* RuCp2 adsorbed on a free sheet of graphene, 0.77 intact molecules per nm²: RPBE-D3//r2SCAN+rVV10 (remark: not checked against measurements) electronic adsorption energy ΔE_ads, exothermic negative -0.49 eV
* OH-terminated amorphous Ta₂O₅ (4.7 OH nm⁻²), reaction Ru(tmm)(CO)3 → Ru(tmm)(CO)2* + CO (Ru(tmm)(CO)3 = tricarbonyl(trimethylenemethane)ruthenium) at a full inhibitor layer of bis(dimethylamino)dimethylsilane (bound by SiMe2(NMe2)2 + H* → SiC4H12N* + C2H7N; 3.1 per nm²), less one molecule per cell,, surface cell area 1.27 nm², p = 10 Pa: transition-state theory on r2SCAN+rVV10 (remark: not checked against measurements; one patch of a glass that a learned potential made; other bonds change too; the slab has a lower form; with estimated vibrations) log10 of the site-normalised net rate (s⁻¹) at 150 °C, parallel reactions not considered -17.2, log10 of the site-normalised net rate (s⁻¹) at 250 °C, parallel reactions not considered -14.1, log10 of the site-normalised net rate (s⁻¹) at 350 °C, parallel reactions not considered -11.9
* gas-phase reaction MgCp(OMe) → MgCp + OMe: CCSD(T)//PBE0-D3(BJ) (remark: not checked against measurements) bond dissociation energy at 298 K (as an enthalpy) 400.7 kJ/mol
* aqueous-phase HF₂⁻ attack cleaving the Zr–N linkage of the ZrF₃-NHZr(OH)₃ cluster representing an oxidized zirconium nitride surface, 3 extra explicit H2O, [etchant] = 1 M, incoming ligand coordinates to the metal first: LC-ωPBE-D3(BJ)/SMD//B3LYP-D4 (remark: this method missed its lab check; the change with temperature is unreliable; another path, with a much lower barrier, may be taken instead; the metal has fewer neighbors than in many solids, so may react far more easily than its film; the metal may hold too few waters; ωB97M-V's barriers on metals are below measured ones; forms with a further bridge, which can be much lower, were left out) lg(k/s⁻¹) per bond from Eyring theory at 80 °C and c(etchant) = 1 mol/L 0.4
* one adsorbed Pd atom on an Co(0001) substrate: transition-state theory on r2SCAN+rVV10 with RPBE's prefactor (remark: this method missed its lab check on barriers) surface-diffusion hop rate per path, lowest-barrier direction, 25 °C 2.4e+10 s⁻¹, surface-diffusion hop rate per path, lowest-barrier direction, 100 °C 5.5e+10 s⁻¹
* gaseous Si(CF3)4⁺, doublet, cation of: tetrakis(trifluoromethyl)silane: ωB97X-D3(BJ) (remark: the ion is at best metastable) zero-point energy EZP 1.577 eV
* amorphous InGaZnO_x (In/Ga/Zn molar ratio 10/1/1), O atom (bonded to 2 In, 1 Ga and 1 Zn at 1.90 to 2.27 Å), defect-free quenched configuration #3: LAK on r2SCAN geometries (remark: such values missed their lab check; a learned potential made the glass) nuclear quadrupole coupling constant C_Q of ¹⁷O -2.92 MHz
* BaZnSn (space group P63/mmc), r2SCAN structure: r2SCAN+SOC specific Sharvin conductance, (0001) plane 0.0495 ×10¹⁵ S/m², specific Sharvin conductance, (101̄0) plane 0.0885 ×10¹⁵ S/m², specific Sharvin conductance, (112̄0) plane 0.0889 ×10¹⁵ S/m², specific Sharvin conductance, (101̄1) plane 0.0844 ×10¹⁵ S/m²
* the reaction CH3CHC* → CH2CHC* + H* on Si-terminated PtSi(011) (axes b < a < c): harmonic transition-state theory on r2SCAN+rVV10//rev-vdW-DF2 (remark: the same calculation in rev-vdW-DF2 missed its lab check on barriers; the surface itself rearranges) log₁₀ of the forward rate constant kf (s⁻¹) at 200 °C 2.8, log₁₀ of the forward rate constant kf (s⁻¹) at 300 °C 4.4, log₁₀ of the forward rate constant kf (s⁻¹) at 400 °C 5.6
* neutral In atom interacting with a neutral Ta atom in vacuum, lowest state found, impact parameter b = 0, vs. Ecm: scalar-relativistic CCSD(T) (remark: not checked against measurements; lacks spin-orbit coupling, which matters here) classical turning point at 1 eV 2.163 Å, classical turning point at 3 eV 2.020 Å, classical turning point at 10 eV 1.791 Å, classical turning point at 30 eV 1.532 Å, classical turning point at 100 eV 1.232 Å
* the reaction WHCl4* → WCl4* + H* on W(110): rev-vdW-DF2 (remark: this method puts whole depositions too far uphill) reaction energy with each species adsorbed separately -0.32 eV
* bare wurtzite ZnO(10-10), reaction Zn(dmae)* + Hdmae(g) → Zn(dmae)2* + H* (on O) (dmae = 2-dimethylaminoethoxide) at a top Zn atom (originally bonded to 3 O), 1.34 nm² cell: RPBE//r2SCAN+rVV10 (remark: not checked against measurements; crowded by its periodic images) ΔE_uptake of the ligand -0.70 eV